Calculated properties

rutile-type ZrO2(100) surface, film 7.4 angstroms in thickness / DFT (PBE) / electron affinity χ: 3.9 eV [experiment: ZrO2 (phase not stated): electron affinity = 2.5 eV]
ordered In0.4Ga0.4Al0.2Sb (Cm, monoclinic) / DFT (PBE) / E_form: -0.1 eV per atom